We ran HSE06 on tetragonal MnAgZnIn (space group No. 99) and found that its formation energy per atom is -0.02 eV/atom. When tetragonal SrY3Zn2 (space group No. 123) is calculated with HSE06 (remark: doubtful: it includes the strain energy of another functional's geometry), the formation energy per atom is -0.17 eV/atom. When rhombohedral Y6WO12 (space group No. 148) (+2.4% uniaxial deformation along [0001], cell otherwise fixed) is calculated with HSE06+BSE, the binding energy of the lowest zero-momentum exciton is 1.196 eV, the EX (lowest bright state) is 4.110 eV and the BSE refractive index at 589 nm is 2.150. When AgGa2S3I (space group Cm) is calculated with r²SCAN+SOC (remark: doubtful), the hole effective mass (harmonic mean over directions) is 1.027 m₀. We ran HSE06 on tetragonal In2PdNi (space group No. 123) ([001], [100] shear strain component = +6.75%) (remark: without LO-TO splitting) and found that its highest optical phonon frequency at Γ is 207 1/cm. When trigonal Sc3MoSn2N2 (space group No. 156) is calculated with MACE-MPA-0 (machine-learned potential), the elastic constant C44 is 67.23 GPa, the polycrystalline Poisson's ratio ν (Hill average) is 0.255, the longitudinal wave speed cL in a polycrystal is 5.625 km s⁻¹, the polycrystalline shear wave velocity is 3.226 km s⁻¹ and the θD^el is 419.1 K. When trigonal ZrPt2S2Te4 (space group No. 156) (+2.25% equibiaxial strain in (0001), other strain components zero) is calculated with BEEF-vdW, the theoretical energy band gap is 0.00 eV. We ran r2SCAN on MgCd3Te4 (space group P-43m) (remark: without LO-TO splitting) and found that its highest optical phonon frequency at Γ is 244 1/cm. We ran HSE06 on orthorhombic BAl3P3Sb (space group No. 25) (remark: doubtful: it includes the strain energy of another functional's geometry) and found that its formation energy per atom is -0.25 eV/atom. We ran SCAN on cubic Ba2ZnWS6 (space group No. 225) (remark: doubtful: it includes the strain energy of another functional's geometry) and found that its formation energy per atom is -1.24 eV/atom. When tetragonal TaNb3Pd4 (space group No. 139) is calculated with r2SCAN, the average volume per atom is 16.1 Å^3/atom. We ran HISS on orthorhombic MgCd2Se3 (space group No. 36) ((001) in-plane biaxial strain of +2%) and found that its theoretical energy band gap is 2.54 eV. We ran HSE06 on rhombohedral MgSnSe2 (space group No. 166) (under 2 GPa pressure) and found that its theoretical energy band gap is 0.37 eV. When tetragonal Ru3ZnGa2 (space group No. 123) is calculated with HSE06, the formation energy per atom is -0.23 eV/atom. When rhombohedral Sn4SSe3 (space group No. 166) is calculated with r2SCAN, the average volume per atom is 26.5 Å^3/atom. We ran PBEsol on tetragonal TiPtCu2 (space group No. 139) (remark: without LO-TO splitting) and found that its highest optical phonon frequency at Γ is 265 1/cm. We ran HSE06 on monoclinic Hf2ZrC (space group No. 12) and found that its theoretical energy band gap is 0.00 eV. We ran PET-MAD-S 1.6 (machine-learned potential) on tetragonal AgHg2InS4 (space group No. 121) (+1% [001] uniaxial strain) and found that its average volume per atom is 25.4 Å^3/atom. When monoclinic InGa2BAs4 (space group No. 6) is calculated with PBEsol, the incompressibility is 73 GPa. We ran PBEsol on AgSb3O6 (space group P2/m) (on the lattice of AgBi3O6) and found that its lowest optical phonon frequency at Γ (imaginary shown as negative) is -118.8 1/cm. When monoclinic Li2PbGeS3Se (space group No. 8) (+2% equibiaxial strain in (010), other strain components zero) is calculated with r2SCAN, the average nearest-neighbor distance is 2.382 Å, the min. Li–1NN distance is 2.452 Å and the longest center-to-vertex distance in the Li coordination polyhedron is 2.610 Å. We ran r²SCAN+D3(BJ) on Hf3PtSe8 (space group P-3m1) (remark: without LO-TO splitting) and found that its highest optical phonon frequency at Γ is 235 1/cm. We ran rev-vdW-DF2 on orthorhombic Ta5Mo (space group No. 65) and found that its theoretical energy band gap is 0.00 eV. We ran PBEsol on monoclinic Be2Zn2Te3Se (space group No. 5) and found that its incompressibility is 59 GPa.